a-InGaZnO4 model prepared by cooling at 3 K/ps, In atom (bonded to 5 O; 3.33 Å from the defect) at an O vacancy (charge 0; the missing O was bonded to 1 In and 2 Ga; nearest metals Ga at 1.7 Å, In at 1.9 Å, Ga at 2.4 Å, In at 3.3 Å and Ga at 3.4 Å)
functional: HSE06 on r²SCAN geometries
remark: such values missed their lab check, which had only other elements; a learned potential made the glass; the sign means little, as η is near 1
indium-115 quadrupolar coupling C_Q: -287 MHz

gas-phase reaction Sc(acac)3 → Sc(acac)2(CH3) + CH3C(O)CHCO, acac: acetylacetonate
functional: rev-vdW-DF2//ωB97M-V
remark: the same calculation in ωB97M-V missed its lab check on main-group barriers; the saddle lies below the separated products; a bond opens before this saddle, over an unknown barrier
activation enthalpy at 298 K (one step): 287.3 kJ/mol

monoclinic HfO2 (P21/c), C on O's site next to F on O's site, charge +2, spin 1/2, on the O site with 3 Hf at a mean 2.08 Å and the O site with 3 Hf at a mean 2.08 Å, about C1 symmetry, nucleus: O with 4 Hf at 2.12 to 2.25 Å, 3.19 Å from the atom with the most spin
functional: DFT-HSE06
smallest-magnitude principal value of the ¹⁷O hyperfine tensor: -4.40 MHz
¹⁷O A-tensor eigenvalue of intermediate magnitude: -4.45 MHz
¹⁷O HFC principal value A_ii (greatest in magnitude): -10.8 MHz
core contribution to the ¹⁷O Fermi contact term: 1.49 MHz

NiSi (Pnma), Co diffusion via vacancies, on Ni's site, paired with a vacancy of Ni, axes b < a < c
functional: DFT-r2SCAN
remark: this method missed its lab check
E_a for diffusion at constant c_v: 2.65 eV

SiCl4 on Si(100)-(2×1) with each dimer atom capped by a single Cl, coverage 0.85 per nm², intact
functional: CCSD(T)-corrected RPA+rSE//r²SCAN+rVV10
remark: not checked against measurements
E_slab+ads − E_slab − E_ads,free: -0.28 eV

aqueous conversion of [Co(C4H4O6)(H2O)4]⁺ (octahedral, singlet, ligand bound by 1 alcohol O and 1 carboxyl O, protonated at alcohol O and carboxyl O) to [Co(C4H5O6)(OH)(H2O)3]⁺ (octahedral, quintet, ligand bound by 1 alcohol OH and 1 carboxyl O, protonated at alcohol O, carboxyl O and coordinated alcohol O), balanced by liquid water; ligand, in any protonation state: L-tartrate
functional: ωB97M-V/SMD//B3LYP-D4 with no outer waters
remark: not checked against measurements
standard Gibbs energy change (ΔG°, 25 °C): 47.5 kJ/mol

amorphous Si4O5N2, reaction Si-O + H2O → Si-OH + H-O of one molecule with one Si-O bond, at one 1.67 Å bond picked for a low product, with the attacked Si bonded to 3 O and 1 N, and the leaving O to 2 Si at an angle of 91° to the bond, in the product
functional: r²SCAN+rVV10
remark: a learned potential made the glass
Si(attacked)–O(leaving) distance: 3.09 Å
distance of the molecule's oxygen atom from the attacked silicon atom: 1.64 Å
internuclear distance r from the transferred H to the O of the attacking molecule: 3.36 Å
d(O_leaving–H_transferred): 0.98 Å

cyclo[C(CH2CH3)CH2CH2CH2CH2CH2]* on Ru(10-15)
functional: rev-vdW-DF2
shortest C-Ru distance (adsorbate C, surface Ru): 2.13 Å
shortest H-Ru distance (adsorbate H, surface Ru): 1.88 Å
largest C-C bond length inside the adsorbate: 1.53 Å
C–H bond length in the adsorbate: 1.19 Å